Calculated properties

When a C atom (bonded to O and 2 C, and to Ir of the surface; C-O 1.44 Å, C-C 1.50 to 1.51 Å, C-surface Ir 2.18 Å; one of 2 alike) of intact adsorbed Ir(acac)3 on bare Ir(111) (coverage 0.63 per nm²) is calculated with r²SCAN on r²SCAN+rVV10 geometries, the atoms-in-molecules (AIM) charge on C in the ground state is 0.39 e, the C Bader charge (core-hole state, incl. hole charge) is -0.53 e, the extra electrons in the adsorbate's Bader volumes with the core hole relative to the ground state (overestimate of charge transfer) is 0.92 and the full span of initial-state C 1s XPS shifts within the set of like atoms (highest − lowest) is 0.10 eV.
When the Zn_3 cluster on the clean wurtzite ZnO(10-10) surface (most stable cluster geometry obtained, surface reaction not included) is calculated with PBEsol (remark: the same calculation in r2SCAN+rVV10 missed its lab check; the flat form isn't level), the E_b/n relative to isolated adatoms (positive = attractive) is -0.02 eV, the detachment energy of one atom to an isolated adatom is 0.05 eV, the energy per atom relative to the bulk metal is 0.69 eV and the binding energy per atom relative to free atoms (positive = bound) is 0.89 eV.
When B diffusion in bulk W is calculated with PBEsol (remark: the same calculation in r2SCAN missed its lab check), the Arrhenius activation energy for diffusion, including any point-defect formation term is 1.60 eV.
We ran r²SCAN+rVV10 on a surface O atom (bonded to In, and to C of the adsorbate; 1.0 Å above the adsorbate-free surface's top heavy atom) beside intact adsorbed HCOOH on bare (111) surface of cubic bixbyite In2O3 (coverage = 0.56/nm2) (remark: at best metastable, as a reacted form is lower; a bond of the surface opens) and found that its length of the O–In bond is 2.08 Å and its surface–adsorbate O–C bond length is 1.36 Å.
When an Mo atom inserted into amorphous Al3O3N (total cell charge 0, mean over cells of the lowest-energy site) is calculated with HSE06 on r²SCAN geometries (remark: not checked against measurements; a learned potential made the glass), the E_sol vs. isolated Mo atom is -1.04 eV.
We ran HSE06 on chlorine interstitial close to the amorphous Al2O3/amorphous InGa3Zn2O8 interface (a-InGa3Zn2O8, 1.3 Å from interface 2, neighbours 1 Ga + 1 In + 1 Zn at q = +1, 1 Ga + 1 Zn at q = -1) (remark: one site in one model; includes a wider rearrangement of the stack; involves a charge at which the stack's own anions bond to each other; the defect moves or rebonds away from this site; not converged with the cell's size; this method missed its lab check; includes rebonding) and found that its offset ΔQ of the potential energy minima in the configuration coordinate diagram, +1/-1 is 25.3 amu^½ Å.
When the reaction Si-O + H2S → Si-SH + H-O of one molecule with one Si-O bond in organosilicate glass (SiCOH) with one methyl group to each Si (modelled as Si22C22O33H66) (at one 1.63 Å bond picked for a low transition state, with the attacked Si bonded to 3 O and 1 C, and the leaving O to 2 Si at an angle of 132° to the bond) is calculated with r²SCAN on r²SCAN+rVV10 geometries (remark: barely checked against measurements; the glass is a bond-switching model; probably about 0.2 eV too low, to judge by coupled cluster on molecules), the transition-state energy relative to the gas-phase molecule and pristine glass is 1.66 eV and the barrier height from the molecule's lowest-energy configuration adjacent to the bond is 1.79 eV.
When an O atom (neighbours Zn at 1.88 Å (which has 4 O), In at 2.03 Å (5 O), In at 2.16 Å (5 O); 3.18 Å from the defect) at an O vacancy with one H 3.4 Å away (charge -1; as H on metal; the missing O was bonded to 3 In and 1 Zn; the metals nearest to the vacant site are Zn at 1.6 Å, In at 1.9 Å, In at 1.9 Å, In at 2.8 Å and In at 3.4 Å) in amorphous In-Zn oxide (In:Zn = 1:1) is calculated with r²SCAN ΔSCF (remark: not checked against measurements; a learned potential made the glass; it may ionize in a larger cell; metals trap two of the electrons, and in HSE06 such forms are almost never as stable as charge +1; without the cell's charged background, about 0.2 eV higher per unit of positive charge), the O 1s core-level binding energy shift relative to the O average in the defect-free film is -0.41 eV.
We ran DD-r²SCAN + one-dimensional multiphonon theory with HSE06 coupling on a Hf substitutional on Y in bixbyite Y2O3 (at the Y site with 6 O neighbors (average distance 2.28 Å), spin moment 1 μB in the 0 charge state and 0 μB in the -1 charge state, with the 0 charge state in a metastable structure) (remark: a lower electronic state was found; such values missed their lab check badly, and real capture can be far faster) and found that its electron capture cross-section σ_n at 300 K via direct multiphonon emission, defect charge q = 0 before capture is 1.8e-14 cm².
We ran optB88-vdW//rev-vdW-DF2 on CH3(ads) on NiAl(110) (Al/Ni-terminated, precovered with Cp at 3.7 × 10¹⁴ cm⁻²) (A = 1.64 nm²) (remark: the same calculation in rev-vdW-DF2 missed its lab check on clean surfaces) and found that its surface binding energy of the adsorbate, E_b (negative if bound) is -1.74 eV.
When thermal ALD of Co on Co(0001) from Co(CH2CHCH2)(CO)3, then H2O (doses: 10 Pa for 2 s then 100 Pa for 10 s, with 5 s purges) is calculated with a mean-field microkinetic model on RPBE//rev-vdW-DF2 (worse than guessing on published processes) (remark: this model missed its lab check; the model has no sink for the precursor's carbon, so any that stays limits growth; saturation is unsure, as dense layers rebuild the surface; self-limited growth), the net Co atom uptake per ALD cycle at 400 °C is 1.2 atoms/nm².
We ran rev-vdW-DF2//r²SCAN+rVV10 on the reaction O-Al(OH)(OiPr)* + H2O → O-Al(OH)2* + iPrOH (co-reactant's ligand exchange; following O-H* + AlMe2(OiPr) → O-AlMe(OiPr)* + CH4 and then O-AlMe(OiPr)* + H2O → O-Al(OH)(OiPr)* + CH4; the grafted Al is bonded to one O and one OH of the surface) on α-cristobalite SiO2(101) with 4.9 single silanols per nm² (1.63 nm² cell) (remark: not checked against measurements) and found that its reactant adsorption energy (negative if bound) is -0.98 eV, its reaction energy after byproduct desorption, relative to the separated reactants is 0.16 eV, its energy of reaction with all products still adsorbed, relative to the isolated reactants is -0.76 eV and its volatile by-product desorption energy is 0.92 eV.
We ran rev-vdW-DF2 on an ordered monolayer of the carboxylic acid C13H26O2 (R-COOH → RCOO* + H*, R = dodecyl, H* on a surface anion) on clean α-Al2O3(1-102) surface (coverage 4.11 molecules nm⁻², 1 per surface cell) (remark: this kind of calculation missed its lab check) and found that its monolayer thickness (top atom of the uncoated surface to top atom of the molecules, excluding H) is 12.8 Å.
When dissociative electron ionisation of an isolated NbCl4(NCO) molecule giving neutral NbCl3(NCO), Cl⁺ and 2 outgoing electrons is calculated with CCSD(T)//ωB97X-D3(BJ) (remark: not checked against measurements; some of this molecule's thresholds have a large triples correction), the thermodynamic energy threshold E_thr at 0 K is 15.92 eV.
We ran RPBE+D4 on Zn at the coherent interface of Cu(111) with two sheets of h-BN (one solute atom per 0.66 nm², matched at 1:1 surface cells, rotated by 0°, BN strained by 0.7% and 0.7%) (remark: the same calculation in r2SCAN missed its lab check; an idealized interface, with no sites tried inside the BN) and found that its Δ(2γ_int) per solute atom in the Rice-Wang model, solute on the Cu fracture surface (negative = embrittling) is -0.10 eV.
When Ir diffusion by exchange with a vacancy in Ru-Al compound Ru2Al3 (I4/mmm, No. 139) (replacing aluminum, with an aluminum-site vacancy as its partner) is calculated with PBEsol on r²SCAN geometries (remark: the same calculation in r2SCAN missed its lab check; an upper bound), the activation energy of diffusion at a fixed vacancy concentration is 0.58 eV.